| Compound | Symmetry | Case | Theory | Remark | Result |
|---|---|---|---|---|---|
| wurtzite GaN | P63mc | interstitial W, charge 0, atom: Ga with 3 N at 1.90 to 2.43 Å and 1 W at 2.31 Å, 2.3 Å from the defect | DFT (r2SCAN) | metastable, as the same atoms form a lower defect | ground-state partial charge on gallium from Bader analysis 1.10 e; Bader charge difference Δq of Ga (defective minus pristine crystal) -0.51 e |
| atomic boron adsorbed on the Si–Ti-terminated (0001) surface of Ti5Si3 | - | most favorable site, 2.1 B atoms nm⁻² | r²SCAN+rVV10 on rescaled rev-vdW-DF2 geometries | the same calculation in rev-vdW-DF2 missed its lab check on pure metals; the slab may have a lower magnetic state | energy of adsorption per boron atom from BH3 gas with 3/2 H2 gas given off (negative for an exothermic process) -0.37 eV |